DFT results

LDA gives tetragonal Hf2Nb2Zn (110) in I4/mmm, #139 (7.0 Å thin film) an average DOS within approximately ±0.2 eV of the Fermi level of 1.139 states/eV per atom. PBEsol predicts that the point defect V_N[0] (next to 2 Al and 2 Ga) in monoclinic ordered In0.2Ga0.2Al0.6N in Cm, #8 (30 atoms per supercell) (remark: doubtful) has a computed largest energy gap near the Fermi level of 2.111 eV. HSE06 predicts that Cl substituting for O in ScGeO in P4/nmm (1 in 8) has a substitutional energy of 4.69 eV. PBEsol predicts that cubic CaF2 in Fm-3m, #225 has an a-axis lattice constant of 5.421 angstrom. As measured, it has a = 5.45 Å. HSEsol predicts that orthorhombic ordered PbSe0.625S0.125Te0.25 in F222, #22 (remark: doubtful: the cell's symmetry or starting geometry may have kept it from a lower structure) has a computed energy band gap of 0.57 eV. r2SCAN+D3(BJ)+SOC predicts that orthorhombic ordered TiGe0.5Si1.5 in Pmm2, #25 has a ΔHf of -0.36 eV atom⁻¹. PET-OMat-S (machine-learned potential) gives orthorhombic Mo3W5Cr in Imm2, #44 a ΔHf of 0.03 eV atom⁻¹. SG4 predicts that the point defect Pt_Se[0] (next to 2 Pt and 1 Te) in a sheet of PtTeSe4 (relative to the pure elements, supercell of 36 atoms) (remark: doubtful: it includes the strain energy of another functional's geometry) has a defect formation energy of 1.81 eV. GAM predicts that the (100) surface of Ti2TaW2Mo4 in C2/m (12.7 Å film) has a WF of 4.05 eV. rVV10 gives a sheet of TiSnSe4 in P2/c (2 layers) a computed energy band gap of 0.19 eV. r²SCAN predicts that the point defect P_N in tetragonal Hf4CN in I4_1md, #109 (substitution level 1/6) has an average DOS within approximately ±0.4 eV of the Fermi level of 0.432 states/eV per atom. PBEsol predicts that the point defect Sc_Al[0] (8-fold site) in tetragonal Ca2ScPt4Al3 in P-4m2, #115 (relative to the pure elements, supercell of 30 atoms) has a defect formation energy of 0.57 eV. PBEsol gives Bi substituting for Si (next to 4 Hf, 4 Nb and 1 Zr) in HfZrNb2Si2 in I4mm (1 in 10) a substitutional energy of 2.03 eV. r²SCAN gives the point defect V_Cu[0] in cubic HfAuCu4 in F-43m, #216 (24 atoms per supercell) an average DOS within approximately ±0.4 eV of the Fermi level of 0.398 states/eV per atom. r²SCAN gives the point defect Mn_Ti[0] in cubic TiMnCoSn in F-43m, #216 (32 atoms per supercell) an average outward displacement of the defect's nearest neighbors of -0.006 angstrom and a largest displacement of a host atom of 0.021 angstrom. r2SCAN+D3(BJ) predicts that a freestanding sheet of monoclinic GeSbSe in C2/m, #12 (1L) has a cleavage energy Ecl of 0.37 J/m^2. HSE06 gives hexagonal Y2O3 (10-11) in P-3m1, #164 (22.1 Å thin film) an E_surf of 1.98 J/m^2. In the lab, Y2O3 (cubic, Ia-3) shows a mean surface energy of 1.66 J/m² (surface enthalpy). HSE06 predicts that a neutral O vacancy (site 2 of 4) in Na4TiO4 in P-1 (36-atom cell) has a computed largest energy gap near the Fermi level of 2.900 eV and a computed ε(lowest unoccupied) − ε(highest occupied) of 2.174 eV. PBEsol gives rhombohedral Mg4Pt2PdAg in R-3m, #166 a computed energy band gap of 0.00 eV. MACE-MPA-0 (machine-learned potential) predicts that tetragonal MoPt (101) in P4/mmm, #123 (4.5 Å thin film) has an E_surf of 1.86 J/m^2. SevenNet-l3i5 (machine-learned potential) gives Ir2Ni5Ga in Fmmm a lowest zone-center optical phonon frequency (negative if imaginary) of 82.13 1/cm. HSE06 gives the (110) surface of V2Cr2GaSe8 in Imm2 (15.1 Å film) a maximum spin magnetic moment on a single atom of 3.100 Bohr magnetons. r²SCAN predicts that a neutral Ti-on-Zr antisite in ZrTiN2 in P-3m1 (32-atom cell) has an average outward displacement of the defect's nearest neighbors of -0.050 angstrom and a largest displacement of a host atom of 0.056 angstrom. HSE06 gives a (0001)-oriented slab of Rh2Ni3 (approximately 10 Å thick, {111} in cubic notation, with platinum replacing the outermost nickel) an average DOS within approximately ±0.2 eV of the Fermi level of 0.556 states/eV per atom.